## In2Sb4S8ClF (space group Cm)
rev-vdW-DF2 results
calculated band gap: 1.35 eV

## Sr2Pd2Bi3, (100)-cut slab, about 11 Å thick, orientation given in the ordered crystal's axes, with antimony in place of the outermost bismuth
DFT (LDA) results
calculated band gap: 0.00 eV

## AlSiP3 (space group Pnma), (001) surface, 9.1 Å film
HSE03 results
calculated band gap: 0.62 eV

## CaCu2SiSe3Te (space group Cm)
DFT-HSE06 results
calculated band gap: 2.21 eV

## CaY4Pt5 (space group P4/mmm)
DFT-r2SCAN results
calculated band gap: 0.00 eV

## MnFeB3 (001) surface (space group Cmcm), t_film = 7.4 Å
DFT-HSE06 results
calculated band gap: 0.00 eV

## Mn3Ga (space group P6_3/mmc)
DFT-PBEsol results
remark: not the ground state
calculated band gap: 0.00 eV
measured: Mn3Ga (tetragonal DO22, I4/mmm): band gap = 0 eV (a metal, no gap)

## MnRh2Al (110) surface (space group Fm-3m), t_film = 8.4 Å
DFT-HSE06 results
calculated band gap: 0.00 eV

## Mg2Pb2Se3Te (010) surface (space group P1), t_film = 8.3 Å
MS1 results
calculated band gap: 1.55 eV

## Sc4TiSb5, (001)-cut slab, ~14 Å slab cut parallel to the {100} planes of the cubic parent structure
v2-sregTM results
calculated band gap: 0.00 eV

## RuNi2Cu2Al5 (space group Amm2)
HSE12s results
calculated band gap: 0.00 eV

## Ta4WC5, (100)-cut slab, approximately 14 Å thick, {211} in cubic notation, with hafnium replacing the outermost tantalum
mBEEF results
calculated band gap: 0.00 eV

## La3Pd2NiSn3 (10-10) surface (space group P-62m), t_film = 13.1 Å
DFT-PBEsol results
calculated band gap: 0.00 eV

## Sr2Au2Al (100) surface (space group Fdd2), t_film = 5.4 Å
DFT-PBEsol results
calculated band gap: 0.00 eV

## Rb3BAs2 (110) surface (space group C2/c), t_film = 6.5 Å
DFT-HSE06 results
calculated band gap: 1.51 eV

## Zr6N5 (110) surface (space group C2/m), t_film = 13.9 Å
HISS results
calculated band gap: 0.00 eV

## CoCuInBi (010) surface (space group Pmc2_1), t_film = 16.4 Å
HISS results
calculated band gap: 0.00 eV

## FeCoNi2 (space group P-3m1), (10-10) surface, 4.3 Å film
DFT-HSE06 results
calculated band gap: 0.00 eV

## NaLiTe (space group P4/nmm), (100) surface, 6.7 Å film
evGW0@r²SCAN results
calculated band gap: 4.06 eV

## Ti3NbS8 (space group P-3m1)
HSE06+D3(BJ) results
calculated band gap: 0.00 eV

## TiAu, (100)-cut slab, ≈14 Å thick, Au → Cu substitution at the outermost Au sites
HSE12s results
calculated band gap: 0.00 eV

## RuCuAl2 (space group Fm-3m)
DFT-HSE06 results
calculated band gap: 0.00 eV

## Sc2AuGa3 (11-20) surface (space group P3m1), t_film = 8.6 Å
DFT-HSE06 results
calculated band gap: 0.00 eV

## SrFeO2Cl (010) surface (space group C2/m), t_film = 7.8 Å
HSE12s results
remark: not the ground state
calculated band gap: 3.83 eV

## Ti5IrGa2 (100) surface (space group I4/mmm), t_film = 6.8 Å
DFT-HSE06 results
calculated band gap: 0.00 eV

## TiCoAl (10-10) surface (space group P6_3/mmc), t_film = 10.8 Å
DFT-HSE06 results
calculated band gap: 0.00 eV

## alpha-silver metavanadate (001) surface, t_film = 7.9 Å
DFT-HSE06 results
calculated band gap: 3.20 eV

## Hf3RhPd2Al3 (space group P-62m), (10-10) surface, 12.4 Å film
HSEsol results
calculated band gap: 0.00 eV

## fluorite-type PtIn2
DFT-HSE06 results
calculated band gap: 0.00 eV

## BaPdAgZn (space group R3m)
MGGAC results
calculated band gap: 0.00 eV

## RbTlI2 (space group R-3m)
DFT-HSE06 results
calculated band gap: 3.89 eV

## Hf2ZrS3Se3 (space group P31m)
HSEsol+SOC results
calculated band gap: 1.15 eV